Computed values

Crystal; Space group; Case; Theory; Remark; Result
PbMgSSe; R-3m; -; SCAN+rVV10; doubtful: it includes the strain energy of another functional's geometry; formation energy from the elements -1.02 eV per atom
TiMoZrS3Se3; R3; -; vdW-DF-C09; -; net magnetization 0.13 μB/atom
SbOBr; P4/nmm; +1.5% biaxial strain in the (001) plane; r2SCAN+D3(BJ); -; CBM effective mass 0.36 m₀
tantalum vanadium oxide (TaVO4); Pmc2_1; -; hybrid DFT (HSE06); -; formation energy from the elements -2.82 eV per atom
V4S5Se2Te; P3m1; -; r2SCAN+D3(BJ); -; V/N 19.0 Å^3/atom
vanadium molybdenum silicide (V4MoSi3); I4/mcm; on the lattice of Nb4MoSi3; DFT (r2SCAN); -; D(E) averaged from about 0.4 eV below to about 0.4 eV above E_F 0.845 states/eV per atom
indium selenide (In3Se); I4/mmm; -; MS1; doubtful: it includes the strain energy of another functional's geometry; ΔE (vs. Imm2 phase) 102.7 meV atom⁻¹
Cr4Ge2CN; P-3m1; spins ferromagnetic; r2SCAN+rVV10; doubtful: it includes the strain energy of another functional's geometry; formation energy from the elements -0.19 eV per atom
MgZrIrIn; F-43m; -; rev-vdW-DF2+SOC; -; CBM effective mass 1.12 m₀
Ca5PdCd4; P4/mmm; -; OFR2; doubtful: it includes the strain energy of another functional's geometry; formation energy from the elements -0.38 eV per atom
zirconium nickel sulfide (Zr2NiS4); Cm; -1.5% uniaxial strain along [010]; GFN1-xTB (tight binding); doubtful: it relaxed to a cell whose proportions differ from the given one's by over 8%; V/N 20.4 Å^3/atom
chalcopyrite ZnSnAs2; I-42d; +1.5% biaxial strain in the (001) plane, other dimensions held; hybrid DFT (HSE06); -; "mean nearest-neighbour (NN) spacing 2.544 Å; shortest As nearest-neighbour distance 2.513 Å; largest As–ligand distance in the first coordination shell 2.637 Å"
Al5NPAs3; R3m; at 3 GPa; hybrid DFT (HSE06); -; calculated lowest direct bandgap 0.657 eV
Zr-Ru-Fe-Sn compound ZrRuFeSn; F-43m; -; DFT (r2SCAN); -; formation energy from the elements -0.33 eV per atom
fluorite-type purple plague; -; +4.5% shear strain between [001] and [110]; DFT (LDA); -; "D(E) averaged from about 0.2 eV below to about 0.2 eV above E_F 0.306 states/eV per atom; average electron speed at the Fermi level 10.47 10⁵ m/s"
La-Co-Sn compound La5CoSn; P4/mmm; -2.4% biaxial strain in the (001) plane; DFT (PBEsol); -; calculated electronic band gap 0.00 eV
PbGeTeO6; P-6c2; -; hybrid DFT (HSE06); -; calculated electronic band gap 3.61 eV
Cd-Gd compound Cd2Gd; Fd-3m; on the lattice of Mg2Gd; DFT (PBEsol); -; "D(E) averaged from about 0.2 eV below to about 0.2 eV above E_F 1.505 states/eV per atom; spin polarisation of the electronic states near the Fermi level -11.99 %; largest local spin magnetic moment μ_spin 6.887 μB"
SnBi4S7; Cm; -; r2SCAN+rVV10; -; formation energy from the elements -0.47 eV per atom
Sc3Au2Si4; C2/m; -; SevenNet-l3i5 (machine-learned potential); -; "polycrystalline shear modulus in the Voigt-Reuss-Hill approximation 23.77 GPa; Young's modulus (Voigt–Reuss–Hill average) 65.80 GPa; VRH Poisson's ratio 0.384; speed of sound (longitudinal, polycrystalline) 4.354 km s⁻¹; isotropic aggregate V_S 1.888 km s⁻¹; Debye characteristic temperature from elastic data 243.4 K"
thallium copper gold iodide (Tl2CuAuI6); I4/mmm; -; vdW-DF-C09; -; V/N 34.5 Å^3/atom
Fe-Co-Pd-Ni compound Fe3Co3PdNi5; Pmm2; at 8 GPa; SOGGA; -; calculated electronic band gap 0.00 eV
magnesium indium nitride (Mg3InN3); P6_3/mmc; -; WC; doubtful: it includes the strain energy of another functional's geometry; formation energy from the elements -0.39 eV per atom
gadolinium tin nitride (Gd3SnN); Pm-3m; -; hybrid DFT (HSE06); -; calculated electronic band gap 0.00 eV
Sn4SO7; R3; -; DFT (PBEsol); -; formation energy from the elements -1.37 eV per atom
Pb2GeMgTe4; Cmmm; at 6 GPa; DFT (r2SCAN); -; "largest Pb–ligand distance in the first coordination shell 3.042 Å; relative volume variation -10.11 %"
NpGa2; Fd-3m; -; MACE-MPA-0 (machine-learned potential); -; softest optical mode frequency at q = 0 (negative if unstable) 68.53 cm⁻¹
HfSn2SSe5; P3m1; -; r2SCAN+rVV10; -; CBM effective mass 0.40 m₀
Al4B2N2As3P; P1; at 10 GPa; hybrid DFT (HSE06); -; "calculated lowest direct bandgap 0.749 eV; median optical transition energy 6.238 eV"
CaY2Au2AgIn3; Amm2; -; DFT (LDA); -; D(E) averaged from about 0.4 eV below to about 0.4 eV above E_F 0.474 states/eV per atom
iridium germanide (IrGe4); P3_121; -; SevenNet-0 (machine-learned potential); -; V/N 18.0 Å^3/atom
TiW2CrN4; P-6m2; -; DFT (r2SCAN); doubtful; net magnetization 0.26 μB/atom